Calculated properties

Q: What does DFT-PBE give for tetragonal LiBGeO₄(100) in I4̄, no. 82 (11.4 Å slab)?
A: The ionization energy is 7.18 eV.

Q: What does r2SCAN+rVV10 give for As substituting for Se (site 5 of 5) in Pt4SSe7 in Pm (7.14% As)?
A: The density of states within about 0.4 eV of the Fermi energy is 0.173 states/eV per atom.

Q: What does HSE06@PBE give for a sheet of epsilon-InSe (3-layer slab)?
A: The ionization energy is 5.81 eV.

Task: estimate the DFT (r2SCAN) result for orthorhombic Nb₂TiN₃(010) in Cmcm, no. 63 (7.6 Å slab).
Answer: avg. NN distance r_NN 2.122 Å, separation of the film's two opposite outermost atomic planes 6.331 Å and shortest nearest-neighbor distance 2.093 Å

Task: estimate the DFT-PBEsol result for trigonal InLiTe₂ in P3m1, no. 156.
Answer: a-axis length 4.505 Å, c 7.276 Å, D_calc 4.895 g/cm^3, avg. NN distance r_NN 2.710 Å and shortest nearest-neighbor distance 2.640 Å
As measured, InLiTe2 (tetragonal, I-42d) has a density of 4.87 g/cm³.

Task: estimate the rev-vdW-DF2 result for a sheet of TlAlBr4 in C2/m (1 layer).
Answer: electron affinity χ 3.83 eV

Q: What does MS2 give for a sheet of hexagonal BN in P6̄m2, no. 187 (1L)?
A: The electron effective mass m* is 0.95 m₀.

Task: estimate the PBE0@PBE result for a sheet of monoclinic SnSSe in C2/m, no. 12 (2-layer slab).
Answer: electron affinity χ 4.79 eV

Task: estimate the PBE+D3(BJ) result for a sheet of monoclinic In₃Se₂S in Cm, no. 8 (1L) (remark: doubtful).
Answer: electron affinity χ 4.32 eV

Task: estimate the r2SCAN+rVV10 result for NaSrPbLaTi4O12 in P-42m.
Answer: ΔH_f -3.21 eV/atom

Task: estimate the DFT-PBEsol result for rhombohedral CuAl(101̄0) in R3̄m, no. 166 (5.6 Å slab).
Answer: workfunction 4.30 eV

Task: estimate the optB88-vdW result for HfZr2TiN2 in Amm2 (remark: doubtful: it includes the strain energy of another functional's geometry).
Answer: ΔH_f -1.49 eV/atom